With r²SCAN and r²SCAN+rVV10, we obtain for C6H4Cu2N4S2 (P21/c) a highest longitudinal-optic (LO) polar mode frequency of 3180 cm-1.
Calculations on Sc2AlCrO6 (R3) with r²SCAN+U and HSE06 yield a highest longitudinal-optic (LO) polar mode frequency of 785 cm-1.
With r²SCAN and HSE06, we obtain for Ba4InIrO8 (Cmmm) a highest longitudinal-optic (LO) polar mode frequency of 671 cm-1.
With r²SCAN and r²SCAN+rVV10, we obtain for PtSe2 (R-3m) a highest longitudinal-optic (LO) polar mode frequency of 230 cm-1.
Calculations on CaCu2O2 (I41/amd) with DFT-r2SCAN yield a highest longitudinal-optic (LO) polar mode frequency of 686 cm-1.
With r²SCAN and HSE06, we obtain for SrCoN3 (C2/m) a highest longitudinal-optic (LO) polar mode frequency of 1953 cm-1.
Calculations on BaSi2O2N2 (Pbcn) with DFT-r2SCAN (remark: has imaginary modes) yield a highest longitudinal-optic (LO) polar mode frequency of 1087 cm-1.
Calculations on Cu2BeSnTe4 (I-4) with r²SCAN and r²SCAN+rVV10 yield a highest longitudinal-optic (LO) polar mode frequency of 437 cm-1.